LaMnTiSn2 (space group I-4m2)
functional: LDA
remark: doubtful
formation energy: -0.31 eV/atom

TiSn3SSe7 (space group Pm)
functional: r2SCAN+rVV10
formation energy: -0.65 eV/atom

Rh7Cd (space group Fm-3m)
functional: HSE06
remark: doubtful: it includes the strain energy of another functional's geometry
formation energy: 0.00 eV/atom

H4Hg2As2BrCl (space group Pmm2)
functional: rev-vdW-DF2
formation energy: -0.13 eV/atom

MgIrF6 (space group R-3)
functional: r²SCAN
formation energy: -2.48 eV/atom

Tm4Fe4Ge7 (space group Fmm2)
functional: PBE
formation energy: -0.54 eV/atom

ordered Mg0.25Zn0.75S0.625Se0.375 (space group P3m1)
functional: LDA
remark: doubtful: it includes the strain energy of another functional's geometry
formation energy: -0.93 eV/atom

Ni5IrGe3 (space group Amm2)
functional: MACE-MPA-0 (machine-learned potential)
formation energy: -0.26 eV/atom

Cs2AgGeBr5Cl (space group I4mm)
functional: PET-OMAD-S (machine-learned potential)
formation energy: -1.19 eV/atom

ZrPtAu7 (space group Imm2)
functional: r²SCAN
formation energy: -0.22 eV/atom

ordered Al0.6In0.4As0.4Sb0.6 (space group Cm)
functional: optB88-vdW
remark: doubtful: it includes the strain energy of another functional's geometry
formation energy: -0.28 eV/atom

TiMn2B4 (space group Immm)
functional: PET-OMat-S (machine-learned potential)
formation energy: -0.71 eV/atom

Ca6SiGe5 (space group C2)
functional: r²SCAN
formation energy: -0.73 eV/atom

Ni7Al2 (space group P-3m1)
functional: PET-OMat-S (machine-learned potential)
formation energy: -0.32 eV/atom

PbSnS2 (space group P4/mmm)
functional: RPA@r2SCAN
formation energy: -0.58 eV/atom

Sr3Pd (space group P6_322)
functional: TM
remark: doubtful: it includes the strain energy of another functional's geometry
formation energy: -0.22 eV/atom

Pt2Cu3Al5 (space group P4/mmm)
functional: MACE-MPA-0 (machine-learned potential)
formation energy: -0.50 eV/atom

HfPdNi2Si4 (space group Pm)
functional: PET-OMat-S (machine-learned potential)
formation energy: -0.45 eV/atom

Nb10Si7 (space group P-31m)
functional: PET-OMat-S (machine-learned potential)
formation energy: -0.60 eV/atom

CaNiGe2 (space group Cmcm)
functional: HSE06
formation energy: -0.54 eV/atom

Y2RePt3Si4 (space group P-4m2)
functional: PBEsol
formation energy: -1.03 eV/atom

Ta3Au3Zn3Al2Ga (space group P-1)
functional: r²SCAN
formation energy: -0.19 eV/atom

In5AlP4Sb2 (space group Pm)
functional: HSE06
remark: doubtful: it includes the strain energy of another functional's geometry
formation energy: -0.28 eV/atom

Sc2PbZrO6 (space group R3)
functional: BLYP
remark: doubtful: it includes the strain energy of another functional's geometry
formation energy: -3.23 eV/atom